KScO2 in P63/mmc, at 10 GPa / r²SCAN / Hill-averaged shear modulus G_H 83.30 GPa / aggregate Young's modulus Y (VRH) 211.3 GPa / elastic stiffness coefficient c11 287.1 GPa / elastic stiffness coefficient c12 100.7 GPa / elastic stiffness coefficient c13 80.21 GPa
Cs2Sr2AsSb in P4mm / SevenNet-0 (machine-learned potential) (remark: doubtful: it relaxed to a cell whose proportions differ from the given one's by over 8%) / Hill-averaged shear modulus G_H 8.55 GPa / aggregate Young's modulus Y (VRH) 21.73 GPa / elastic stiffness coefficient c11 27.64 GPa / elastic stiffness coefficient c12 13.93 GPa / elastic stiffness coefficient c13 9.77 GPa / elastic stiffness coefficient c33 22.04 GPa
WOCl4 in I4 / rev-vdW-DF2 / Hill-averaged shear modulus G_H 11.15 GPa / aggregate Young's modulus Y (VRH) 27.30 GPa / elastic stiffness coefficient c11 17.67 GPa / elastic stiffness coefficient c12 9.64 GPa / elastic stiffness coefficient c13 8.16 GPa
AgMnSnSe4 in Imma / r²SCAN (remark: doubtful) / Hill-averaged shear modulus G_H 14.39 GPa / aggregate Young's modulus Y (VRH) 39.98 GPa / isotropic Poisson ratio (VRH) 0.389 / longitudinal sound velocity v_l (polycrystalline) 3.686 km/s / shear sound speed (polycrystalline) 1.572 km/s / Debye temperature Θ_D from the average sound velocity 182.5 K
NaAlGeSe4 in I-4, on the lattice of AgAlGeSe4 / PBEsol / Hill-averaged shear modulus G_H 9.27 GPa / aggregate Young's modulus Y (VRH) 25.66 GPa / elastic stiffness coefficient c11 45.30 GPa / elastic stiffness coefficient c12 26.66 GPa / elastic stiffness coefficient c13 35.78 GPa
Ag2S in Cmcm / PET-OMAD-S (machine-learned potential) / Hill-averaged shear modulus G_H 8.41 GPa / aggregate Young's modulus Y (VRH) 23.73 GPa / isotropic Poisson ratio (VRH) 0.411 / longitudinal sound velocity v_l (polycrystalline) 2.776 km/s / shear sound speed (polycrystalline) 1.076 km/s / Debye temperature Θ_D from the average sound velocity 136.4 K [experimental value: Ag2S (α, monoclinic, P21/c): Debye temperature = 70 K]
MgHf4InC2 in P-6m2 / PET-OMat-S (machine-learned potential) / Hill-averaged shear modulus G_H 65.81 GPa / aggregate Young's modulus Y (VRH) 164.7 GPa / elastic stiffness coefficient c11 244.7 GPa / elastic stiffness coefficient c12 64.34 GPa / elastic stiffness coefficient c13 46.68 GPa / elastic stiffness coefficient c33 197.3 GPa
Pb2SeS3 in Pma2 / PET-MAD-S 1.6 (machine-learned potential) / Hill-averaged shear modulus G_H 23.81 GPa / aggregate Young's modulus Y (VRH) 61.69 GPa / maximum zone-centre vibrational frequency of the computational cell 453.4 cm^-1 / energy relative to the Fmm2 ordering -0.910 meV atom⁻¹ / isotropic Poisson ratio (VRH) 0.295 / longitudinal sound velocity v_l (polycrystalline) 3.532 km/s
W2IrPtNi2 in P4mm / r²SCAN / Hill-averaged shear modulus G_H 113.5 GPa / aggregate Young's modulus Y (VRH) 300.2 GPa / elastic stiffness coefficient c11 479.6 GPa / elastic stiffness coefficient c12 156.0 GPa / elastic stiffness coefficient c13 220.8 GPa / elastic stiffness coefficient c33 378.3 GPa
Mn8C in Fm-3m / MACE-MPA-0 (machine-learned potential) / Hill-averaged shear modulus G_H 72.06 GPa / aggregate Young's modulus Y (VRH) 190.7 GPa / elastic stiffness coefficient c11 246.8 GPa / elastic stiffness coefficient c12 146.7 GPa / elastic stiffness coefficient c44 91.99 GPa / isotropic Poisson ratio (VRH) 0.324
FeCoNi3 in R3m / MEAM (force field) / Hill-averaged shear modulus G_H 81.41 GPa / aggregate Young's modulus Y (VRH) 214.7 GPa / elastic stiffness coefficient c11 327.4 GPa / elastic stiffness coefficient c12 139.1 GPa / elastic stiffness coefficient c13 127.0 GPa / elastic stiffness coefficient c33 331.9 GPa
PtLi8 in I4/mmm / PET-OMat-S (machine-learned potential) / Hill-averaged shear modulus G_H 9.63 GPa / aggregate Young's modulus Y (VRH) 25.03 GPa / elastic stiffness coefficient c11 36.04 GPa / elastic stiffness coefficient c12 10.99 GPa / elastic stiffness coefficient c13 14.79 GPa / elastic stiffness coefficient c33 34.55 GPa
Mg2Hg2STe3 in P3m1 / PBEsol / Hill-averaged shear modulus G_H 11.60 GPa / aggregate Young's modulus Y (VRH) 31.81 GPa / elastic stiffness coefficient c11 56.82 GPa / elastic stiffness coefficient c12 35.79 GPa / elastic stiffness coefficient c13 29.46 GPa / elastic stiffness coefficient c33 68.74 GPa
Sc4AgNi2Zn in R-3m / SevenNet-0 (machine-learned potential) / Hill-averaged shear modulus G_H 15.62 GPa / aggregate Young's modulus Y (VRH) 43.99 GPa / elastic stiffness coefficient c11 101.0 GPa / elastic stiffness coefficient c12 68.54 GPa / elastic stiffness coefficient c13 67.74 GPa / elastic stiffness coefficient c33 104.7 GPa
Zr4Te5S in C2/m / PET-OMAD-S (machine-learned potential) / Hill-averaged shear modulus G_H 37.30 GPa / aggregate Young's modulus Y (VRH) 91.66 GPa / isotropic Poisson ratio (VRH) 0.229 / longitudinal sound velocity v_l (polycrystalline) 3.955 km/s / shear sound speed (polycrystalline) 2.346 km/s / Debye temperature Θ_D from the average sound velocity 263.3 K
Ti4CoZn3 in P4/mmm / PET-OMat-S (machine-learned potential) / Hill-averaged shear modulus G_H 32.67 GPa / aggregate Young's modulus Y (VRH) 89.84 GPa / elastic stiffness coefficient c11 146.2 GPa / elastic stiffness coefficient c12 103.4 GPa / elastic stiffness coefficient c13 112.1 GPa / elastic stiffness coefficient c33 130.6 GPa
Mg2HgS2Te in Imm2, on the lattice of Cd2HgS2Te / MACE-MPA-0 (machine-learned potential) / Hill-averaged shear modulus G_H 16.37 GPa / aggregate Young's modulus Y (VRH) 41.94 GPa / isotropic Poisson ratio (VRH) 0.281 / longitudinal sound velocity v_l (polycrystalline) 3.613 km/s / shear sound speed (polycrystalline) 1.993 km/s / Debye temperature Θ_D from the average sound velocity 213.7 K
CdHgZnTe3 in P3m1 / Stillinger-Weber (force field) / Hill-averaged shear modulus G_H 18.20 GPa / aggregate Young's modulus Y (VRH) 48.31 GPa / elastic stiffness coefficient c11 76.99 GPa / elastic stiffness coefficient c12 35.71 GPa / elastic stiffness coefficient c13 31.10 GPa / elastic stiffness coefficient c33 70.66 GPa
Sr2Pt3LiAs4 in P-4m2 / PET-OMAD-S (machine-learned potential) / Hill-averaged shear modulus G_H 30.64 GPa / aggregate Young's modulus Y (VRH) 83.00 GPa / elastic stiffness coefficient c11 124.9 GPa / elastic stiffness coefficient c12 69.24 GPa / elastic stiffness coefficient c13 85.19 GPa / elastic stiffness coefficient c33 132.0 GPa
Hg3Mn3Se2Te4 in P3m1 / SevenNet-0 (machine-learned potential) / Hill-averaged shear modulus G_H 7.15 GPa / aggregate Young's modulus Y (VRH) 20.19 GPa / elastic stiffness coefficient c11 45.80 GPa / elastic stiffness coefficient c12 33.19 GPa / elastic stiffness coefficient c13 31.60 GPa / elastic stiffness coefficient c33 58.73 GPa
TiNbGe2Si2 in F222 / PET-OMat-S (machine-learned potential) / Hill-averaged shear modulus G_H 100.9 GPa / aggregate Young's modulus Y (VRH) 245.0 GPa / isotropic Poisson ratio (VRH) 0.214 / longitudinal sound velocity v_l (polycrystalline) 6.714 km/s / shear sound speed (polycrystalline) 4.048 km/s / Debye temperature Θ_D from the average sound velocity 535.8 K
Rb3RhH6 in Fm-3m / PBEsol / Hill-averaged shear modulus G_H 15.09 GPa / aggregate Young's modulus Y (VRH) 37.70 GPa / elastic stiffness coefficient c11 51.54 GPa / elastic stiffness coefficient c12 11.75 GPa / elastic stiffness coefficient c44 12.53 GPa
Ca2AlNbO6 in Fm-3m, on the lattice of Sr2AlNbO6 / SevenNet-l3i5 (machine-learned potential) / Hill-averaged shear modulus G_H 82.33 GPa / aggregate Young's modulus Y (VRH) 208.0 GPa / elastic stiffness coefficient c11 249.9 GPa / elastic stiffness coefficient c12 94.64 GPa / elastic stiffness coefficient c44 85.62 GPa / isotropic Poisson ratio (VRH) 0.263
ordered AlP0.5As0.5 in R3m / PET-OMAD-S (machine-learned potential) / Hill-averaged shear modulus G_H 38.60 GPa / aggregate Young's modulus Y (VRH) 99.00 GPa / isotropic Poisson ratio (VRH) 0.282 / Vickers hardness H_V from an empirical formula 5.829 GPa / longitudinal sound velocity v_l (polycrystalline) 6.441 km/s / shear sound speed (polycrystalline) 3.547 km/s
TiCo3Pd5 in Imm2 / SevenNet-l3i5 (machine-learned potential) / Hill-averaged shear modulus G_H 58.76 GPa / aggregate Young's modulus Y (VRH) 159.4 GPa / isotropic Poisson ratio (VRH) 0.356 / longitudinal sound velocity v_l (polycrystalline) 5.139 km/s / shear sound speed (polycrystalline) 2.428 km/s / Debye temperature Θ_D from the average sound velocity 337.4 K
Zr5Zn in P4/mmm / MACE-MPA-0 (machine-learned potential) / Hill-averaged shear modulus G_H 25.44 GPa / aggregate Young's modulus Y (VRH) 69.82 GPa / elastic stiffness coefficient c11 128.2 GPa / elastic stiffness coefficient c12 55.53 GPa / elastic stiffness coefficient c13 88.14 GPa / elastic stiffness coefficient c33 100.5 GPa
MgCd3SeTe3 in P3m1 / PET-OMat-S (machine-learned potential) / Hill-averaged shear modulus G_H 13.05 GPa / aggregate Young's modulus Y (VRH) 34.96 GPa / elastic stiffness coefficient c11 54.65 GPa / elastic stiffness coefficient c12 29.53 GPa / elastic stiffness coefficient c13 24.08 GPa / elastic stiffness coefficient c33 61.26 GPa
Ba2SrCaS4 in P2/m / PET-MAD-S 1.6+D3(BJ) (machine-learned potential) / Hill-averaged shear modulus G_H 32.76 GPa / aggregate Young's modulus Y (VRH) 81.24 GPa / isotropic Poisson ratio (VRH) 0.240 / longitudinal sound velocity v_l (polycrystalline) 4.991 km/s / shear sound speed (polycrystalline) 2.919 km/s / Debye temperature Θ_D from the average sound velocity 315.0 K
Na3PSe4 in Pmn21, on the lattice of Ag3PSe4 / PBEsol / Hill-averaged shear modulus G_H 6.17 GPa / aggregate Young's modulus Y (VRH) 17.40 GPa / isotropic Poisson ratio (VRH) 0.410 / longitudinal sound velocity v_l (polycrystalline) 3.306 km/s / shear sound speed (polycrystalline) 1.291 km/s
HfPd4Al3 in R-3m / PET-OMAD-S (machine-learned potential) / Hill-averaged shear modulus G_H 44.63 GPa / aggregate Young's modulus Y (VRH) 122.2 GPa / elastic stiffness coefficient c11 231.4 GPa / elastic stiffness coefficient c12 116.1 GPa / elastic stiffness coefficient c13 127.5 GPa / elastic stiffness coefficient c33 198.8 GPa
Ni5Al6 in Immm / PET-OMat-S (machine-learned potential) / Hill-averaged shear modulus G_H 70.98 GPa / aggregate Young's modulus Y (VRH) 182.4 GPa / isotropic Poisson ratio (VRH) 0.285 / longitudinal sound velocity v_l (polycrystalline) 6.627 km/s / shear sound speed (polycrystalline) 3.635 km/s / Debye temperature Θ_D from the average sound velocity 515.8 K
FeCo3Zn4 in P4/mmm / SevenNet-l3i5 (machine-learned potential) / Hill-averaged shear modulus G_H 53.02 GPa / aggregate Young's modulus Y (VRH) 141.8 GPa / elastic stiffness coefficient c11 216.6 GPa / elastic stiffness coefficient c12 87.21 GPa / elastic stiffness coefficient c13 127.2 GPa / elastic stiffness coefficient c33 195.0 GPa